FeCo2 (P-3m1), (11-20) surface, 7.9 Å film / DFT-HSE06 / calculated electronic band gap 0.00 eV
Mo7WCr (Fmm2, No. 42) / DFT-r2SCAN / volume 15.2 Å³ per atom
Ti3AlC (R-3m), Ni substituting for Al, 1 in 7 / DFT (LDA) (remark: doubtful: it includes the strain energy of another functional's geometry) / substitutional energy 1.14 eV
Ba2PtZn2 (C2/m), Pd substituting for Pt, 1 in 6 / DFT-HSE06 / substitutional energy 0.41 eV
(110)-oriented CuAlGe surface (F-43m, No. 216), thickness t = 8.1 Å / r2SCAN+D3(BJ)-ATM+SOC / surface energy 1.19 J m-2
Sr2AlGeAs (P-1), neutral Sr vacancy (8-fold site), 30-atom cell, from the pure elements / PET-MAD-S 1.6 (machine-learned potential) / defect formation enthalpy ΔHf 3.77 eV
SrIrZnO5 (C2/c), neutral Zn vacancy, 32-atom cell / r2SCAN+D3(BJ) / average DOS within approximately ±0.4 eV of the Fermi level 0.289 states/eV per atom / spin polarization near EF 61.44 % / net spin magnetic moment per cell 9.982 μB / max. atomic spin moment ms 1.002 μB
Mg2PdGa3 (P63/mmc) / PET-OMat-S (machine-learned potential) / volume 17.5 Å³ per atom